According to HSE06 hybrid DFT, Ge_Zn in ZnSe has a nearest-neighbour Ge–Se distance, charge state +1 of 2.50 Å and a Ge dopant offset from the lattice site at q = +1 of 0.04 Å. At the DD-RSH-CAM level, Ge_W in 2H-WSe₂ shows a nearest-neighbour Ge–Se distance, charge state +1 of 2.54 Å, a Ge dopant offset from the lattice site at q = +1 of 0.06 Å, a nearest-neighbour Ge–Se distance, charge state 0 of 2.54 Å, a Ge dopant offset from the lattice site at q = 0 of 0.06 Å, a nearest-neighbour Ge–Se distance, charge state -1 of 2.45 Å and a Ge dopant offset from the lattice site at q = -1 of 0.62 Å. According to r2SCAN+rVV10, Ge_Se in monoclinic As₂Se₃ (4e Wyckoff site, 2 As neighbours, mean distance 2.43 Å) has a nearest-neighbour Ge–Se distance, charge state +2 of 2.55 Å, a Ge dopant offset from the lattice site at q = +2 of 1.88 Å, a nearest-neighbour Ge–As distance, charge state 0 of 2.47 Å, a Ge dopant offset from the lattice site at q = 0 of 0.61 Å, a nearest-neighbour Ge–As distance, charge state -1 of 2.49 Å and a Ge dopant offset from the lattice site at q = -1 of 0.21 Å.